Simulation summary

MoOCl₂ adsorbed on the Mo (110) facet by RPBE//rev-vdW-DF2 (remark: the same calculation in rev-vdW-DF2 missed its lab check; some starts fell apart, so it may be short-lived) => E_ads (negative if bound) -3.32 eV, formation energy taking Mo(s), HCl(g), H₂O(g) and H₂(g) as the reference states -2.75 eV
N2O adsorbed on fluorinated monoclinic HfO2(001), with 7.6 bridging F per nm², coverage 0.95 per nm², intact by r²SCAN+rVV10 (remark: not checked against measurements; one of several forms of this termination; the surface is metastable, as it has a lower form) => adsorption energy E_ads (negative = exothermic) -0.59 eV
adsorbed W(CO)₆ on unpassivated Ge(100) with a p(2×2) buckled-dimer reconstruction, coverage 0.78 per nm², intact by r²SCAN+rVV10 (remark: this method missed its lab check; at best metastable, as a reacted form is lower in r2SCAN+rVV10) => adsorption energy E_ads (negative = exothermic) -0.51 eV
MoF6 adsorbed on bare α-Al2O3(0001), coverage 0.73 per nm², intact by RPA@PBEsol//r²SCAN+rVV10 (remark: not checked against measurements; partly dissociated, with a bond stretched by over 18%; at best metastable, as a reacted form is lower in r2SCAN+rVV10; a bond of the surface opens) => adsorption energy E_ads (negative = exothermic) -2.05 eV
AlMe2Cl adsorbed on fluorinated rutile TiO2(110), with 5.2 terminal F and 5.2 bridging F per nm², coverage 0.87 per nm², intact by r²SCAN+rVV10 (remark: not checked against measurements; the gap nearly closes, so it's sensitive to the cell and method; depends on the slab's thickness; counts from the monomer, though the vapour can be largely dimers; the surface is metastable, as it has a lower form; at best metastable, as a reacted form is lower in r2SCAN+rVV10) => adsorption energy E_ads (negative = exothermic) -1.16 eV
CH₄ adsorbate on a dried a-SiO₂ slab with strained, exposed Si and 1.4 free OH groups/nm², coverage 0.69 per nm², intact by ωB97M-V//r²SCAN+rVV10 (remark: the same calculation in r2SCAN+rVV10 missed its lab check; one small patch, and a learned potential made the glass; the surface is metastable, as it has a lower form) => adsorption energy E_ads (negative = exothermic) -0.27 eV
SiCl₃CH₂CHCH₂ adsorbed on the (111) facet of NiSi₂ with Si as the terminating layer by RPBE//rev-vdW-DF2 (remark: the same calculation in rev-vdW-DF2 missed its lab check) => E_ads (negative if bound) 0.02 eV, formation energy relative to CH₄(g), SiH₄(g), HCl(g) and H₂(g) 1.15 eV
CH3CHCH2 adsorbed on Ir(111) by optB88-vdW//rev-vdW-DF2 (remark: the same calculation in rev-vdW-DF2 missed its lab check) => E_ads (negative if bound) -1.34 eV, reaction energy of formation from gaseous CH₄ and gaseous H₂ 1.46 eV
AlMe2Cl adsorbed on bare β-Ga2O3(010), coverage 0.73 per nm², intact by rev-vdW-DF2//r²SCAN+rVV10 (remark: not checked against measurements; counts from the monomer, though the vapour can be largely dimers; the surface is metastable, as it has a lower form; at best metastable, as a reacted form is lower in r2SCAN+rVV10) => adsorption energy E_ads (negative = exothermic) -2.62 eV
SiH₂Cl₂ on hydroxylated wurtzite ZnO (101̄0) with 3.0 on-top OH, 3.0 bridging OH and 3.0 co-adsorbed H₂O molecules per nm², coverage 0.75 per nm², intact by rev-vdW-DF2//r²SCAN+rVV10 (remark: not checked against measurements; at best metastable, as a reacted form is lower in r2SCAN+rVV10) => adsorption energy E_ads (negative = exothermic) -0.81 eV
HF on Al/Rh-terminated RhAl(110) by RPBE//rev-vdW-DF2 (remark: the same calculation in rev-vdW-DF2 missed its lab check) => E_ads (negative if bound) -0.10 eV
Cl₂ on free-standing graphene, coverage 0.77 per nm², intact by rev-vdW-DF2//r²SCAN+rVV10 (remark: not checked against measurements) => adsorption energy E_ads (negative = exothermic) -0.21 eV